DFT results

Q: What does MACE-MPA-0+D3(BJ) (machine-learned potential) give for orthorhombic GeSi₃O₈ (space group Immm, No. 71)?
A: The energy of formation is -2.64 eV/atom.

Task: estimate the PBE result for tetragonal MoAlN₂ (space group P4/mmm, No. 123) (remark: doubtful: it includes the strain energy of another functional's geometry).
Answer: energy of formation -0.41 eV/atom